{"formula": "ScCo₂Al₁₀", "sg": "Cmcm, orthorhombic", "xc": "r2SCAN", "unscreened Drude ħω_p [eV]": 2.55, "smallest principal value of unscreened ħω_p [eV]": 2.06, "lowest bulk plasmon energy [eV]": 16.92, "−ε_1/ε_2 at 633 nm": 0.02, "solar absorptance of an opaque sample [%]": 38, "visible light transmission (VLT) through a 10 nm film [%]": 14}
{"formula": "Ba₄CuAg₃", "sg": "Pmm2, orthorhombic", "xc": "r2SCAN", "unscreened Drude ħω_p [eV]": 3.52, "smallest principal value of unscreened ħω_p [eV]": 2.68, "lowest bulk plasmon energy [eV]": 7.48, "−ε_1/ε_2 at 633 nm": 0.63, "solar absorptance of an opaque sample [%]": 43, "visible light transmission (VLT) through a 10 nm film [%]": 48}
{"formula": "Mg₃Zr₅", "sg": "Pmm2, orthorhombic", "xc": "r2SCAN", "unscreened Drude ħω_p [eV]": 2.11, "smallest principal value of unscreened ħω_p [eV]": 1.30, "lowest bulk plasmon energy [eV]": 14.72, "−ε_1/ε_2 at 633 nm": 0.29, "solar absorptance of an opaque sample [%]": 37, "visible light transmission (VLT) through a 10 nm film [%]": 21}
{"formula": "Sr₂AuZn₄Sn₃", "sg": "P4̄m2, tetragonal", "xc": "r2SCAN", "unscreened Drude ħω_p [eV]": 4.41, "smallest principal value of unscreened ħω_p [eV]": 2.82, "lowest bulk plasmon energy [eV]": 11.88, "solar absorptance of an opaque sample [%]": 43, "visible light transmission (VLT) through a 10 nm film [%]": 19, "hyperbolic spectral bandwidth Δ(ħω) [eV]": 0.00}
{"formula": "SmPdIn", "sg": "P6̄2m, hexagonal", "xc": "r2SCAN", "unscreened Drude ħω_p [eV]": 3.56, "smallest principal value of unscreened ħω_p [eV]": 2.89, "solar absorptance of an opaque sample [%]": 45, "visible light transmission (VLT) through a 10 nm film [%]": 25, "mean imaginary part of the interband dielectric function from 800 to 2500 nm": 27}
{"formula": "Ca₂CoRh₂Ir₂B₄", "sg": "Fmmm, orthorhombic", "xc": "r2SCAN", "unscreened Drude ħω_p [eV]": 3.21, "smallest principal value of unscreened ħω_p [eV]": 2.44, "lowest bulk plasmon energy [eV]": 14.02, "solar absorptance of an opaque sample [%]": 50, "visible light transmission (VLT) through a 10 nm film [%]": 25, "hyperbolic spectral bandwidth Δ(ħω) [eV]": 0.00}
{"formula": "InTiSe₂", "sg": "P6̄m2, hexagonal", "xc": "r2SCAN", "unscreened Drude ħω_p [eV]": 3.49, "smallest principal value of unscreened ħω_p [eV]": 2.10, "lowest bulk plasmon energy [eV]": 7.16, "solar absorptance of an opaque sample [%]": 53, "visible light transmission (VLT) through a 10 nm film [%]": 46, "hyperbolic spectral bandwidth Δ(ħω) [eV]": 0.03}
{"formula": "Ca₂Pd₃Sn₂", "sg": "R3m, rhombohedral", "xc": "r2SCAN", "unscreened Drude ħω_p [eV]": 4.40, "smallest principal value of unscreened ħω_p [eV]": 4.07, "lowest bulk plasmon energy [eV]": 11.98, "solar absorptance of an opaque sample [%]": 39, "visible light transmission (VLT) through a 10 nm film [%]": 39, "hyperbolic spectral bandwidth Δ(ħω) [eV]": 0.00}
{"formula": "PaRuAsH", "sg": "P4/nmm, tetragonal", "xc": "r2SCAN", "unscreened Drude ħω_p [eV]": 3.41, "smallest principal value of unscreened ħω_p [eV]": 2.86, "lowest bulk plasmon energy [eV]": 18.62, "solar absorptance of an opaque sample [%]": 49, "visible light transmission (VLT) through a 10 nm film [%]": 23, "hyperbolic spectral bandwidth Δ(ħω) [eV]": 0.00}
{"formula": "Heusler Co₂MnGe", "xc": "r2SCAN", "unscreened Drude ħω_p [eV]": 4.89, "solar absorptance of an opaque sample [%]": 50, "visible light transmission (VLT) through a 10 nm film [%]": 27, "mean imaginary part of the interband dielectric function from 800 to 2500 nm": 11}
{"formula": "Ca₂Pd₃As₅", "sg": "Ibam, orthorhombic", "xc": "r2SCAN", "unscreened Drude ħω_p [eV]": 2.79, "smallest principal value of unscreened ħω_p [eV]": 1.96, "lowest bulk plasmon energy [eV]": 16.24, "−ε_1/ε_2 at 633 nm": 0.15, "solar absorptance of an opaque sample [%]": 44, "visible light transmission (VLT) through a 10 nm film [%]": 31}
{"formula": "Zr₅Pb₃Si", "sg": "P6₃/mcm, hexagonal", "xc": "r2SCAN", "unscreened Drude ħω_p [eV]": 2.68, "smallest principal value of unscreened ħω_p [eV]": 2.14, "lowest bulk plasmon energy [eV]": 16.43, "solar absorptance of an opaque sample [%]": 48, "visible light transmission (VLT) through a 10 nm film [%]": 23, "hyperbolic spectral bandwidth Δ(ħω) [eV]": 0.00}
{"formula": "ordered Ba₀.₅Ca₀.₅Sn₃", "sg": "P6̄m2, hexagonal", "xc": "r2SCAN", "unscreened Drude ħω_p [eV]": 5.18, "smallest principal value of unscreened ħω_p [eV]": 3.05, "lowest bulk plasmon energy [eV]": 11.96, "−ε_1/ε_2 at 633 nm": 0.19, "solar absorptance of an opaque sample [%]": 34, "visible light transmission (VLT) through a 10 nm film [%]": 18}
{"formula": "Hf2NbRh5", "sg": "Pbam", "xc": "r2SCAN", "unscreened Drude ħω_p [eV]": 3.06, "smallest principal value of unscreened ħω_p [eV]": 2.82, "lowest bulk plasmon energy [eV]": 11.11, "solar absorptance of an opaque sample [%]": 44, "visible light transmission (VLT) through a 10 nm film [%]": 20, "hyperbolic spectral bandwidth Δ(ħω) [eV]": 0.00}
{"formula": "Hf₃Fe₂Rh", "sg": "P4/mmm, tetragonal", "xc": "r2SCAN", "unscreened Drude ħω_p [eV]": 4.39, "lowest bulk plasmon energy [eV]": 15.90, "solar absorptance of an opaque sample [%]": 46, "visible light transmission (VLT) through a 10 nm film [%]": 25, "hyperbolic spectral bandwidth Δ(ħω) [eV]": 0.00, "mean imaginary part of the interband dielectric function from 800 to 2500 nm": 27}
{"formula": "SrIn₂Ga", "sg": "Amm2, orthorhombic", "xc": "r2SCAN", "unscreened Drude ħω_p [eV]": 4.03, "smallest principal value of unscreened ħω_p [eV]": 3.61, "lowest bulk plasmon energy [eV]": 11.50, "−ε_1/ε_2 at 633 nm": 0.16, "solar absorptance of an opaque sample [%]": 34, "visible light transmission (VLT) through a 10 nm film [%]": 15}
{"formula": "La2Pd2Si", "sg": "C2/c", "xc": "r2SCAN", "unscreened Drude ħω_p [eV]": 1.73, "smallest principal value of unscreened ħω_p [eV]": 1.17, "lowest bulk plasmon energy [eV]": 12.47, "solar absorptance of an opaque sample [%]": 45, "visible light transmission (VLT) through a 10 nm film [%]": 25, "hyperbolic spectral bandwidth Δ(ħω) [eV]": 0.00}
{"formula": "Mg₅InGa₂", "sg": "Imm2, orthorhombic", "xc": "r2SCAN", "unscreened Drude ħω_p [eV]": 7.15, "smallest principal value of unscreened ħω_p [eV]": 5.61, "lowest bulk plasmon energy [eV]": 12.19, "−ε_1/ε_2 at 633 nm": 1.1, "solar absorptance of an opaque sample [%]": 18, "visible light transmission (VLT) through a 10 nm film [%]": 14}
{"formula": "LaYIr", "sg": "C2/m", "xc": "r2SCAN", "unscreened Drude ħω_p [eV]": 3.88, "smallest principal value of unscreened ħω_p [eV]": 3.14, "lowest bulk plasmon energy [eV]": 12.84, "solar absorptance of an opaque sample [%]": 48, "visible light transmission (VLT) through a 10 nm film [%]": 36, "hyperbolic spectral bandwidth Δ(ħω) [eV]": 0.00}
{"formula": "MgHfB4", "sg": "P6/mmm", "xc": "r2SCAN", "unscreened Drude ħω_p [eV]": 4.89, "smallest principal value of unscreened ħω_p [eV]": 4.59, "lowest bulk plasmon energy [eV]": 19.98, "interband transition threshold [eV]": 0.82, "solar absorptance of an opaque sample [%]": 54, "visible light transmission (VLT) through a 10 nm film [%]": 42}
{"formula": "Mg₄RhBi", "sg": "C2/c, monoclinic", "xc": "r2SCAN", "unscreened Drude ħω_p [eV]": 2.43, "smallest principal value of unscreened ħω_p [eV]": 1.85, "lowest bulk plasmon energy [eV]": 11.01, "solar absorptance of an opaque sample [%]": 49, "visible light transmission (VLT) through a 10 nm film [%]": 26, "hyperbolic spectral bandwidth Δ(ħω) [eV]": 0.00}
{"formula": "MgIn₂Sn₃", "sg": "Cmmm, orthorhombic", "xc": "r2SCAN", "unscreened Drude ħω_p [eV]": 7.33, "smallest principal value of unscreened ħω_p [eV]": 6.01, "lowest bulk plasmon energy [eV]": 12.33, "−ε_1/ε_2 at 633 nm": 1.1, "solar absorptance of an opaque sample [%]": 20, "visible light transmission (VLT) through a 10 nm film [%]": 12}
{"formula": "VMoSi", "sg": "P-62m", "xc": "r2SCAN", "unscreened Drude ħω_p [eV]": 2.19, "smallest principal value of unscreened ħω_p [eV]": 1.96, "lowest bulk plasmon energy [eV]": 21.63, "−ε_1/ε_2 at 633 nm": 0.16, "solar absorptance of an opaque sample [%]": 39, "visible light transmission (VLT) through a 10 nm film [%]": 19}
{"formula": "Sc₃PtGa₂Al₃", "sg": "P6̄2m, hexagonal", "xc": "r2SCAN", "unscreened Drude ħω_p [eV]": 2.42, "smallest principal value of unscreened ħω_p [eV]": 2.14, "lowest bulk plasmon energy [eV]": 15.51, "solar absorptance of an opaque sample [%]": 47, "visible light transmission (VLT) through a 10 nm film [%]": 20, "hyperbolic spectral bandwidth Δ(ħω) [eV]": 0.00}